Task: estimate the r2SCAN+rVV10 result for the (12-3) surface of NaSr4GaAs2Te3 in P21/c.
Answer: surface formation energy 0.43 J m⁻²

Task: estimate the r²SCAN result for Ca2Pd2Sb in P4/mbm.
Answer: K0 69 GPa

Q: What does HSE give for rock salt cobalt(II) oxide?
A: The calculated band-gap energy is 3.60 eV.

Task: estimate the r2SCAN+U result for NiSn2F6 in Pa-3.
Answer: formation energy from the elements -2.35 eV atom⁻¹

Q: What does r²SCAN give for CaScMg7Sn in P4/nmm?
A: The highest magnetic moment on any atom is 0.49 μ_B, the spontaneous magnetization is 0.05 T, the abs(P(EF)) is 7 % and the energy change from FM to the most stable non-FM ordering is 32 meV per magnetic atom.

Q: What does r2SCAN+rVV10 give for ordered Na0.75Li0.25CO2 in P-1?
A: The magnetization M is 0.00 μB/atom.

Q: What does r2SCAN, against HSE06's band edges give for the H_i defect in Cu3POSe3 in Cm?
A: The donor transition level below the conduction band minimum is 0.83 eV, the min(ET − EV, EC − ET) for the deepest defect level is 0.44 eV, the acceptor transition level relative to the valence band maximum is 0.44 eV and the H⁺ interstitial formation energy at the valence band edge is 1.00 eV.

Q: What does r²SCAN give for Y3GeN2 in P63/mmc?
A: The ρ is 5.76 g/cm^3, the ΔE vs. competing phases is 106 meV per atom, the E_coh is 5.83 eV atom⁻¹ and the D(EF) is 0.17 per eV per atom.

Q: What does r²SCAN give for GdZr7O15F in P1 (remark: the magnetic order is undecided)?
A: The magnetization M is 0.29 μB/atom.

Q: What does r2SCAN+U give for Ca3VO4 in I4/mmm?
A: The ρ is 3.81 g/cm^3 and the ΔE vs. competing phases is 59 meV per atom.

Task: estimate the r²SCAN result for NdCo2Si2 in I4/mmm (remark: 4f moments left out).
Answer: magnetization M 0.00 μB/atom

Task: estimate the r²SCAN result for a (1 1 1)-oriented surface of YCu6O8Cl in Fm-3m.
Answer: H2O adsorption energy (r2SCAN) -0.75 eV, NH3 adsorption energy (r2SCAN) -1.10 eV and ΔEad(H2O) − ΔEad(NH3) from DFT with r²SCAN 0.35 eV

Task: estimate the r²SCAN result for Fe10Pd17Al3 in C2.
Answer: magnetization M 1.18 μB/atom

Q: What does r²SCAN give for CsSrMnCrN4 in P21?
A: The ρ is 4.89 g/cm^3, the ΔE vs. competing phases is 162 meV per atom, the E_coh is 4.11 eV atom⁻¹ and the D(EF) is 0.22 per eV per atom.

Task: estimate the r²SCAN result for Rb4Nb9O16 in Cm.
Answer: mean atomic volume 14.2 Å³/atom

Q: What does r2SCAN+rVV10 give for Ta4HgSe in P4mm?
A: The formation energy from the elements is -0.12 eV atom⁻¹.

Task: estimate the HSE result for neodymium aluminate perovskite in R-3c (remark: 4f levels left out).
Answer: calculated minimum direct energy gap 5.78 eV

Task: estimate the r²SCAN result for BaIrIn4 in Pmma.
Answer: shear modulus μ 32 GPa and E 81 GPa

Task: estimate the HSE result for LaTh2GeSi4 in Amm2.
Answer: magnetization M 0.00 μB/atom

Q: What does r2SCAN+rVV10 give for a (1 1 0)-oriented surface of Ag3TaTe4 in P-43m?
A: The surface formation energy is 0.51 J m⁻².

Task: estimate the r²SCAN result for the (100) surface of SiC in Pnnm.
Answer: surface formation energy 2.34 J m⁻²
Experimentally, SiC (phase not stated) has a mean surface energy of 2.8 J/m² (ceramic).

Q: What does r2SCAN+rVV10 give for Li2CuAs in F-43m?
A: The K0 is 70 GPa.

Q: What does HSE give for lithium iron(III) oxide in Pnma?
A: The calculated minimum direct energy gap is 2.95 eV, the ρ is 4.46 g/cm^3 and the ΔE vs. competing phases is 35 meV per atom.
In experiments on LiFeO2 (cubic, Fm-3m), the density is 4.368 g/cm³ (single crystal).

Task: estimate the r²SCAN result for ordered Hf0.5Ti0.5WC2 in P-3m1.
Answer: magnetization M 0.00 μB/atom